BaCdPF [P4/nmm]
functional: DFT-PBEsol
CBM effective mass: 0.27 mₑ

Sr₂HfSnO₆ [C2/m]
functional: SevenNet-0+D3(BJ) (machine-learned potential)
lowest zone-center optical phonon frequency (negative if imaginary): 66.87 cm-1

L12 Fe₃Ni
functional: MACE-MPA-0 (machine-learned potential)
remark: doubtful: the cell is unstable against strain in DFT
bulk modulus K: 131 GPa

W₃MoSi₈ [P2/m], -1.5% (010) biaxial strain
functional: DFT-r2SCAN
average volume per atom: 13.1 A^3/atom

Ga₂NP [Amm2]
functional: vdW-DF-C09
remark: doubtful: it relaxed to a cell whose proportions differ from the given one's by over 8%
computed energy gap: 0.00 eV

InGaO₃ II
functional: HSE06@PBE
computed E_g^dir: 3.625 eV
experimental value: InGaO3 (β-Ga2O3 type, C2/m): band gap 3.3 eV (approximate)

InGa₃Al₂N₆ [Pm], under uniaxial strain of +2% in the [010] direction, other dimensions fixed
functional: DFT-PBEsol
energy relative to the unstrained structure: 4.647 meV/atom
longitudinal stress in uniaxial tension (+) or compression (−): 6.443 GPa

CaSrSn₂O₆ [P4/mmm]
functional: DFT-PBEsol
Voigt–Reuss–Hill shear modulus: 88.11 GPa
Young's modulus (Voigt–Reuss–Hill average): 223.2 GPa
elastic stiffness c11: 311.8 GPa
elastic stiffness c12: 84.11 GPa
elastic stiffness c13: 81.71 GPa

CuF [P6₃mc]
functional: DFT-PBE
remark: doubtful: the gap is so narrow that the bands may be crossed or inverted
computed energy gap: 0.11 eV

InGaSSe [P6̄m2]
functional: r²SCAN+D4+SOC
average volume per atom: 25.7 A^3/atom

Na₃ClI₂ [P3̄m1], +3% (0001) biaxial strain
functional: DFT-r2SCAN
computed E_g^dir: 4.101 eV

ScNbO4 [Pmn21], -1% uniaxial strain along [001]
functional: DFT-PBEsol
average volume per atom: 11.3 A^3/atom